{"formula": "WMo5C3", "sg": "Cm", "case": "neutral v_W defect, 36-atom cell, from the pure elements", "xc": "r²SCAN+SOC", "remark": "doubtful: it includes the strain energy of another functional's geometry", "formation energy [eV]": 2.12}
{"formula": "TiMoGe4", "sg": "C2/m", "case": "neutral v_Mo defect, 36-atom cell, from the pure elements", "xc": "r²SCAN", "formation energy [eV]": 2.96}
{"formula": "LaAu5Ga2Sn", "sg": "P4/mmm", "case": "neutral v_Au defect (8-fold site), 36-atom cell, from the pure elements", "xc": "r²SCAN", "remark": "doubtful: a reported test of magnetic order or of stability may not show what is said of it", "formation energy [eV]": 0.61}
{"formula": "CrCoAl5", "sg": "P4/mmm", "case": "neutral Cr_Co defect, 28-atom cell, from the pure elements", "xc": "PBEsol", "formation energy [eV]": 2.20}
{"formula": "Fe3Al5", "sg": "P4/mmm", "case": "neutral v_Al defect (site 3 of 3), 32-atom cell, Al-rich", "xc": "r²SCAN", "remark": "doubtful", "formation energy [eV]": 2.23}
{"formula": "Zr5CSb3", "sg": "P6_3/mcm", "case": "neutral v_Zr defect (17-fold site), 36-atom cell, from the pure elements", "xc": "SevenNet-l3i5 (machine-learned potential)", "formation energy [eV]": 2.88}
{"formula": "Na2LaYSe4", "sg": "P2/m", "case": "neutral v_Na defect (site 2 of 2), 32-atom cell, from the pure elements", "xc": "MACE-MPA-0 (machine-learned potential)", "formation energy [eV]": 2.01}
{"formula": "HgZn5S3Se3", "sg": "Pmm2", "case": "neutral v_Se defect (site 1 of 3), 24-atom cell, from the pure elements", "xc": "SevenNet-0+D3(BJ) (machine-learned potential)", "formation energy [eV]": 1.84}
{"formula": "Sc6Sb2As3Te", "sg": "C2/m", "case": "neutral v_Sb defect, 36-atom cell, from the pure elements", "xc": "vdW-DF2", "remark": "doubtful: it includes the strain energy of another functional's geometry", "formation energy [eV]": 2.25}
{"formula": "Cs2CdS2", "sg": "Ibam", "case": "neutral v_Cd defect, 50-atom cell, from the pure elements", "xc": "HSE06", "remark": "doubtful: it includes the strain energy of another functional's geometry", "formation energy [eV]": 4.29}
{"formula": "La2Pt3IrSn4", "sg": "C222", "case": "neutral v_Sn defect (site 1 of 3), 30-atom cell, from the pure elements", "xc": "vdW-DF-cx", "remark": "doubtful: it includes the strain energy of another functional's geometry", "formation energy [eV]": 2.27}
{"formula": "Pb4Sn3S4Se3", "sg": "Cm", "case": "neutral v_Se defect (site 2 of 3), 42-atom cell, from the pure elements", "xc": "r²SCAN+SOC", "remark": "doubtful: it includes the strain energy of another functional's geometry", "formation energy [eV]": 1.99}
{"formula": "LaAuO3", "sg": "P2_1/m", "case": "neutral La_Au defect, 30-atom cell, from the pure elements", "xc": "HSE06", "formation energy [eV]": -6.73}
{"formula": "Ba2MgBiO6", "sg": "Fm-3m", "case": "neutral v_Ba defect, 30-atom cell, from the pure elements", "xc": "r²SCAN", "formation energy [eV]": 10.58}
{"formula": "La8Ge5Sb", "sg": "I-4", "case": "neutral v_La defect (3-fold site), 28-atom cell, from the pure elements", "xc": "PBEsol", "formation energy [eV]": 2.90}
{"formula": "Y4GaN3", "sg": "P6_3/mmc", "case": "neutral v_Y defect (6-fold site), 48-atom cell, from the pure elements", "xc": "r²SCAN+D3(BJ)", "formation energy [eV]": 5.04}
{"formula": "NaBaGaF6", "sg": "P312", "case": "neutral Cu_i defect, 27-atom cell, from the pure elements", "xc": "SevenNet-0 (machine-learned potential)", "formation energy [eV]": 2.64}
{"formula": "Cs2SrMnBr6", "sg": "P-3m1", "case": "neutral Sr_i defect, 30-atom cell, from the pure elements", "xc": "r²SCAN", "formation energy [eV]": 1.22}
{"formula": "Ni9ZnSi2", "sg": "P4/mmm", "case": "neutral Zn_Si defect, 48-atom cell, from the pure elements", "xc": "PBEsol", "formation energy [eV]": 1.63}
{"formula": "LiBeAs", "sg": "P6_3mc", "case": "neutral v_As defect, 72-atom cell, from the pure elements", "xc": "PET-OMat-S (machine-learned potential)", "formation energy [eV]": 3.51}
{"formula": "ZrS2I2", "sg": "C2/m", "case": "neutral I-on-S antisite (site 1 of 2), 30-atom cell, from the pure elements", "xc": "r²SCAN", "remark": "doubtful: it includes the strain energy of another functional's geometry", "formation energy [eV]": 1.01}
{"formula": "CuAsSe2", "sg": "Pnma", "case": "neutral Cu_As defect, 32-atom cell, from the pure elements", "xc": "PET-MAD-S 1.6+D3(BJ) (machine-learned potential)", "formation energy [eV]": 0.15}
{"formula": "Sc3Zn2Ga", "sg": "P4/mmm", "case": "neutral H_i defect, 24-atom cell, from the pure elements", "xc": "PBEsol", "formation energy [eV]": -0.35}
{"formula": "LaPtBi", "sg": "P6_3mc", "case": "neutral v_Pt defect, 54-atom cell, from the pure elements", "xc": "r²SCAN+SOC", "remark": "doubtful: it includes the strain energy of another functional's geometry", "formation energy [eV]": 0.75}